First-principles data

According to r2SCAN on r2SCAN+rVV10 geometries, a Si atom (in SiH3; bonded to 3 H, and to O of the surface) of the adsorbed product of the step O-H* + SiH3(NiPr2) → O-SiH3* + HNiPr2 on hydroxylated (0001) slab of wurtzite ZnO (bridging OH: 5.6 nm⁻²) (coverage 0.92 per nm²) (remark: the slab has an unscreened polarization field; the product may have lower forms) has a ground-state Bader charge of Si of 2.78 e, a QTAIM charge of Si in the presence of the core hole, including the hole's charge of 2.17 e and an extra electrons in the adsorbate's Bader volumes with the core hole relative to the ground state (overestimate of charge transfer) of 0.33.
At the r2SCAN+rVV10//rev-vdW-DF2 level, the reaction Ni(Me-amd)2* → Ni(Me-amd)* + Me-amd* on Al/Ni-terminated NiAl(110) precovered with 4.9 CN per nm² (1.64 nm² cell, Me-amd: N,N'-dimethylacetamidinate) (remark: this method puts whole depositions too far uphill) shows a reaction energy at infinite separation of the adsorbed species of -1.25 eV.
According to r²SCAN, an O atom (bonded to 3 In; 3.61 Å from the defect) at an O vacancy holding one H (charge -1; as H on metal; the missing O was bonded to 3 In and 1 Zn; nearest metals In at 2.0 Å, Zn at 2.2 Å, In at 2.3 Å, In at 2.3 Å and Ga at 3.0 Å) in amorphous oxide with a metal composition of In:Ga:Zn = 3:1:1 (remark: such values missed their lab check; a learned potential made the glass; it may ionize in a larger cell; metals trap two of the electrons, and in HSE06 such forms are almost never as stable as charge +1; includes a lasting rearrangement of the glass) has a ¹⁷O NMR quadrupolar coupling parameter C_Q of 3.35 MHz and an asymmetry parameter η of the electric field gradient tensor of 0.72.
At the r2SCAN+rVV10//rev-vdW-DF2 level, HCHO* → CH2* + O* on Ru(0001) with 3.1 Me-amd per nm² (1.59 nm² cell, Me-amd: N,N'-dimethylacetamidinate) (remark: the same calculation in rev-vdW-DF2 missed its lab check on clean surfaces' barriers; any barrier to entering the layer is left out) shows a transition-state energy referenced to the vapor-phase reactant of -0.51 eV.